Compound, Space group, Functional, Volume [Å³/atom]
Ti2Si, P-62m, DFT-PBEsol, 15.3
tetragonal HfAuAg, #123, DFT-r2SCAN, 18.3
Li2CaBr4, C2/m, r²SCAN+D3(BJ), 27.6
tetragonal Hf₂ZrNi, #123, r²SCAN+rVV10, 18.8
tetragonal Rh₈Pt, #139, DFT-r2SCAN, 13.9
cubic BeZn₃Te₄, #215, DFT (LDA), 25.3
Ta4V2MnCo5, Amm2, DFT-PBEsol, 12.8
tetragonal Ba₂HfS₂Se₂, #139, r²SCAN+rVV10, 28.5